Computed values

Q: What does PBEsol give for Hf₃N₂O₃ in Cmcm, orthorhombic?
A: The conduction-band effective mass is 0.87 m₀.

Task: estimate the PBEsol result for BaAl₂SnO₆ in R32, rhombohedral (at 1.5 GPa) (remark: doubtful: the gap is so narrow that the bands may be inverted).
Answer: conduction-band effective mass 0.17 m₀

Task: estimate the vdW-DF-C09 result for ZrPtS₄ in P2/m, monoclinic (+3% uniaxial strain along [010]).
Answer: conduction-band effective mass 0.45 m₀

Task: estimate the PBEsol result for Ca₂ScNbO₆ in P4/mmm, tetragonal (remark: doubtful).
Answer: conduction-band effective mass 0.41 m₀

Task: estimate the PBE result for CaAu₂O₄ in I4₁/a, tetragonal (on the lattice of SrAu2O4).
Answer: conduction-band effective mass 3.05 m₀

Task: estimate the PBE result for ordered In₀.₂₅Ga₀.₇₅N in Pm, monoclinic (-1% uniaxial strain along [010]).
Answer: conduction-band effective mass 0.10 m₀

Task: estimate the GFN1-xTB (tight binding) result for Sn₂SiGe₇C₁₀ in C2, monoclinic (+2.25% shear strain between [100] and [001]).
Answer: conduction-band effective mass 0.52 m₀

Q: What does PBEsol give for MgInAlO₄ in Imma, orthorhombic (-0.75% biaxial strain in the (001) plane)?
A: The conduction-band effective mass is 0.30 m₀.

Task: estimate the PBEsol result for Zn₃Al₂SnO₈ in Cm, monoclinic (on the lattice of Cd3Al2SnO8).
Answer: conduction-band effective mass 0.22 m₀

Q: What does PBEsol give for AuGaZr2O6 in Pmm2?
A: The conduction-band effective mass is 0.50 m₀.

Task: estimate the PBEsol result for a nanosheet of ordered Hf₀.₅Zr₀.₅Se₂ (-1.5% uniaxial strain along a shortest lattice vector) (remark: doubtful: the gap is so narrow that the bands may be inverted).
Answer: conduction-band effective mass 0.27 m₀

Q: What does PBEsol give for 4H-zinc sulphide (+1.6% biaxial strain in the (10-10) plane)?
A: The conduction-band effective mass is 0.17 m₀.
Experiment gives unstrained ZnS (phase not stated) an electron mass of 0.28 m_e (300 K).

Q: What does PBEsol give for ordered Sn₀.₇₅Si₀.₂₅O₂ in R3̄, rhombohedral (+2.4% biaxial strain in the (0001) plane, other dimensions held)?
A: The conduction-band effective mass is 0.14 m₀.

Q: What does WC give for La₂GaYO₆ in R3̄, rhombohedral (remark: doubtful)?
A: The conduction-band effective mass is 2.14 m₀.

Task: estimate the r2SCAN result for GaPO₄ (gallium orthophosphate) in I4̄, tetragonal.
Answer: conduction-band effective mass 0.55 m₀

Task: estimate the LDA result for Pb3ZrHf2O9 in Cmmm (remark: doubtful).
Answer: conduction-band effective mass 0.27 m₀

Q: What does PBEsol give for B₁₂GeC₂ in Cm, monoclinic (+2.4% uniaxial strain along [001], other dimensions held) (remark: doubtful)?
A: The conduction-band effective mass is 0.42 m₀.

Task: estimate the PBEsol result for rhombohedral rubidium germanium iodide (+3% biaxial strain in the (10-10) plane, other dimensions held) (remark: doubtful: the k-mesh, or the interpolation on it, may be too coarse).
Answer: conduction-band effective mass 0.16 m₀

Task: estimate the rev-vdW-DF2 result for rock-salt strontium selenide in Fm3̄m, cubic.
Answer: conduction-band effective mass 0.37 m₀

Task: estimate the PBEsol+D3(BJ) result for MgCdZn2O4 in Amm2 (-2.4% biaxial strain in the (001) plane).
Answer: conduction-band effective mass 0.17 m₀

Q: What does PBE give for BaSr₂Sn₃O₉ in P4/mmm, tetragonal (+1.5% biaxial strain in the (001) plane)?
A: The conduction-band effective mass is 0.15 m₀.

Q: What does r2SCAN+D3(BJ) give for GaSbCl₃I₃ in P3, trigonal?
A: The conduction-band effective mass is 0.76 m₀.

Task: estimate the PBE result for In2Ge2O7 in Fd-3m (-0.5% biaxial strain in the (110) plane).
Answer: conduction-band effective mass 0.17 m₀

Task: estimate the PBE result for MgGeSb2 in Pna21 (-1% biaxial strain in the (001) plane).
Answer: conduction-band effective mass 0.05 m₀